Calculated properties

## the reaction MoOCl4(g) + 4/3 CH3OH(g) → Mo(s) + 1/3 CO2(g) + CO(g) + 4 HCl(g) + 2/3 H2O(g)
RPBE//rev-vdW-DF2 results
remark: this method missed its lab check, putting depositions too far uphill
electronic contribution to the reaction energy: 2.36 eV
Gibbs reaction energy at 200 °C, all gases at 1 bar each: -0.43 eV
Gibbs reaction energy at 300 °C, all gases at 1 bar each: -0.92 eV
Gibbs reaction energy at 400 °C, all gases at 1 bar each: -1.41 eV

## reaction Ru(EtCp)(dmpd)(g) + 4 CH3CH(CH3)OH(g) → Ru(s) + 4 CH3C(CH3)O(g) + 7 C2H4(g), dmpd: 2,4-dimethylpentadienyl
optB88-vdW//rev-vdW-DF2 results
remark: this method missed its lab check, putting depositions too far uphill
electronic contribution to the reaction energy: 4.89 eV
Gibbs reaction energy at 200 °C, all gases at 1 bar each: -0.96 eV
Gibbs reaction energy at 300 °C, all gases at 1 bar each: -2.03 eV
Gibbs reaction energy at 400 °C, all gases at 1 bar each: -3.09 eV